Computed values

When NbBaO3 (space group P6_3/mmc) is calculated with HSE06, the high-frequency dielectric constant is 5.60, the index of refraction is 2.37, the linear birefringence is 0.537, the optical reflectivity at photon energies below E_g is 0.165 and the electronic part of the polarisability (α_el) is 10.5 Å³ per formula unit.